RPBE//rev-vdW-DF2 run on cyclo[C(CH2)CCCCHCH]* + * → cyclo[C(CH)CCCCHCH]* + H* over Ru(10-15) finished: forward activation barrier from the adsorbed reactant = 0.83 eV